First-principles data

the gas-phase reaction Al(CH3)2F → Al(CH3)2 + F by r²SCAN+rVV10//PBE0-D3(BJ) (remark: not checked against measurements) => ΔH_298K of reaction 663.3 kJ/mol
the reactant complex of the gas-phase abstraction InCl3 + CH3 → InCl2 + CH3Cl, doublet by ωB97M-V//ωB97X-D3(BJ) (remark: not checked against measurements) => enthalpy relative to the separated reactants at 298 K -41.1 kJ/mol
single Co adatom on free-standing pristine graphene under 2% biaxial tensile strain, at its landing site by r²SCAN+rVV10 (remark: the spin state depends on the k-mesh) => Hirshfeld moment on Co 2.71 Bohr magnetons, spin moment of the whole cell (N↑ − N↓) 2.77 Bohr magnetons
amorphous InGaZnO4 of low density (4.75 g/cm³), O atom (bonded to 2 In, 1 Ga and 1 Zn; 2.44 Å from the defect) at an O vacancy (charge 0; the missing O was bonded to 3 In; nearest metals In at 1.9 Å, In at 2.1 Å, In at 2.4 Å, Ga at 3.3 Å and Ga at 3.6 Å) by r2SCAN meta-GGA (remark: not checked against measurements; a learned potential made the glass; with the core hole its sign may differ) => initial-state ΔBE(O 1s) vs. the O mean in the defect-free film 0.33 eV, change in the atom's initial-state O 1s binding energy on introducing the defect 0.47 eV
NiAl (110) surface, bare before adsorption, with 4.3 × 10¹⁴ H atoms/cm² adsorbed, removal of one surface atom as Ni(g), 0.92 nm² supercell by rev-vdW-DF2//r²SCAN+rVV10 (remark: not checked against measurements; an upper bound) => energy cost of removal at the easiest site found, with any ligands abstracted from the surface 5.81 eV
β-trisilicon tetranitride [P6₃/m, No. 176], substitutional Zn impurity at the Si site (Zn_Si), total spin moment of 2 μB in the 0 charge state and 1 μB in the -1 charge state by r2SCAN meta-GGA (remark: such values missed their lab check) => effective phonon energy ħΩ in charge state 0, along the 0/-1 configuration coordinate 54 meV, Franck–Condon relaxation energy in charge state -1 after a vertical transition from charge state 0 0.32 eV, S_HR in charge state -1, from the geometry of charge state 0 3.2, effective phonon energy ħΩ in charge state -1, along the 0/-1 configuration coordinate 70 meV, photoluminescence linewidth at 0 K for recombination of a conduction-band electron with the defect in charge state 0 0.45 eV
gas-phase electron-impact dissociative ionization e + GeFCl₂ → GeCl₂⁺ + F + 2e by ωB97M-V//ωB97X-D3(BJ) (remark: not checked against measurements) => thermodynamic threshold energy at 0 K 13.24 eV
gas-phase dissociative ionization e⁻ + Si(OMe)3(OAc) → Si(OMe)3 + OAc⁺ (rearranged) + 2 e⁻ by ωB97M-V//ωB97X-D3(BJ) (remark: not checked against measurements) => thermodynamic threshold energy at 0 K 13.16 eV
clean RuAl(110), surface Ru atom (bonded to H, 6 Al and 4 Ru, and to As of the adsorbate; 0.1 Å above the adsorbate-free surface's top heavy atom; one of 2 alike) beside reacted AsH3 (split into AsH (on Al and Ru) and 2 × H (on Ru)), 1.00 nm⁻² coverage by r²SCAN+rVV10 (remark: other products may be lower) => Ru-H bond distance 1.78 angstrom, shortest Ru–Al bond length 2.57 angstrom, longest Ru-Al bond distance 2.67 angstrom, shortest Ru–Ru bond 2.97 angstrom, max. Ru-Ru bond distance 3.06 angstrom, length of the Ru-As bond to the adsorbed species 2.44 angstrom
gaseous GaCpMe2, name: (cyclopentadienyl)dimethylgallium by r²SCAN-D4//ωB97X-D3(BJ) (remark: not checked against measurements) => first vertical ionization energy 8.10 eV, AIE 7.61 eV, EA_ad (rearranged anion structure) 0.24 eV, vertical electron detachment energy of the rearranged anion 1.24 eV
a vacancy of Hf in free-standing monolayer 1T-HfSe2 by dielectric-dependent range-separated hybrid r²SCAN (remark: such values missed their lab check) => (0/2−) transition level above the valence band 1.27 eV, (0/2−) transition level below the conduction band 0.79 eV, (0/-2) charge transition level relative to the vacuum level -5.22 eV
model native oxide of Cu: Cu₂O(100), bridging OH coverage 5.6 per nm², reaction [C2H5O]* + HfCl4 → Cl* + [C2H5O]HfCl3 at a full inhibitor layer of ethanol (bound by EtOH + OH* → C2H5O* + H2O; 5.6 per nm²), less one molecule per cell,, 1.43 nm² slab cell, gas phase at 10 Pa by transition-state theory on rev-vdW-DF2//r²SCAN+rVV10 (remark: not checked against measurements; from a constrained structure, not a true saddle; in the adsorbed product the ligand only bridges to the surface; other bonds change too; with estimated vibrations) => log k_b (base 10, backward reaction, s⁻¹) at 250 °C 7.1